Calculated properties

GaN, Ag_{Ga} defect, charge -1, spin 1/2, about C3v symmetry, nucleus: N with 4 Ga at 1.94 to 1.96 Å, 3.04 Å from the atom with the most spin, mean of 3 alike
functional: DFT-HSE06
smallest-magnitude principal value of the ¹⁴N hyperfine tensor: 1.86 MHz
principal component of A(¹⁴N) with the second-largest magnitude: 1.88 MHz
largest-magnitude principal value of the ¹⁴N hyperfine tensor: 5.24 MHz
core contribution to A_iso(¹⁴N): -1.04 MHz

AlN, nearest-neighbor Be_{Al}–Zn_{Al} pair, charge -1, spin 1/2, about Cs symmetry, nucleus: N with 3 Al at 1.85 to 1.86 Å and 1 Zn at 1.96 Å, 3.32 Å from the atom with the most spin
functional: DFT-HSE06
smallest-magnitude principal value of the ¹⁴N hyperfine tensor: -0.64 MHz
principal component of A(¹⁴N) with the second-largest magnitude: -0.66 MHz
largest-magnitude principal value of the ¹⁴N hyperfine tensor: 5.20 MHz
core contribution to A_iso(¹⁴N): -1.82 MHz

ZnO, nearest-neighbor N_{O}–Li_{i} pair, charge +1, spin 1/2, about Cs symmetry, nucleus: N with 4 Zn at 1.96 to 2.18 Å, part of the defect and with the most spin
functional: DFT-HSE06
smallest-magnitude principal value of the ¹⁴N hyperfine tensor: -11.6 MHz
principal component of A(¹⁴N) with the second-largest magnitude: -11.6 MHz
largest-magnitude principal value of the ¹⁴N hyperfine tensor: 88.3 MHz
core contribution to A_iso(¹⁴N): -33.9 MHz

c-BN, nearest-neighbor V_{B}–H_{i} pair, charge 0, spin 1, about C3v symmetry, nucleus: N with 1 H at 1.02 Å and 3 B at 1.55 Å, 2.76 Å from the atom with the most spin
functional: DFT-HSE06
smallest-magnitude principal value of the ¹⁴N hyperfine tensor: -3.03 MHz
principal component of A(¹⁴N) with the second-largest magnitude: -3.03 MHz
largest-magnitude principal value of the ¹⁴N hyperfine tensor: -3.87 MHz
core contribution to A_iso(¹⁴N): -0.06 MHz